Calculated properties

silver aluminum selenide AgAl5Se8 (P-42m) by GGA-PBEsol → bulk modulus 37 GPa
Ti-Ru-Al compound TiRu6Al5 (C2/m), Cd substitutional on Al (CdAl) (site 1 of 3), 1/15 substitution by vdW-DF2 (remark: doubtful: it includes the strain energy of another functional's geometry) → substitution energy 3.24 eV